First-principles data

WC run on CuAlSe2 (space group Pmn2_1) finished: ΔE_f = -0.50 eV atom⁻¹
PBEsol run on Ca2AuN (space group Cmcm) finished: ΔE_f = -0.85 eV atom⁻¹
PET-MAD-S 1.6 (machine-learned potential) run on Lu6Zn4CdSi (space group Cmmm) finished: ΔE_f = -0.41 eV atom⁻¹
r2SCAN+rVV10 run on SiGeS4 (space group P-3m1) finished: ΔE_f = -0.52 eV atom⁻¹
PBEsol run on In3Ga2N2Sb3 (space group C2) finished: ΔE_f = 0.01 eV atom⁻¹
HSE06 run on Zn2SnAs3 (space group Cc) (remark: doubtful: it includes the strain energy of another functional's geometry) finished: ΔE_f = -0.16 eV atom⁻¹
r2SCAN run on SrAu2GeO4 (space group I222) finished: ΔE_f = -1.39 eV atom⁻¹
PBEsol run on Ga3PAsSb (space group P3m1) finished: ΔE_f = -0.22 eV atom⁻¹
r2SCAN run on HgPbSe (space group P4/nmm) finished: ΔE_f = -0.42 eV atom⁻¹
PET-OMat-S (machine-learned potential) run on Fe4Ni3Pt2 (space group Imm2) finished: ΔE_f = -0.12 eV atom⁻¹
RPA@r2SCAN run on AgNbN2 (space group R-3m) finished: ΔE_f = -0.31 eV atom⁻¹
PBEsol run on Au2SnSb (space group Fd-3m) finished: ΔE_f = -0.10 eV atom⁻¹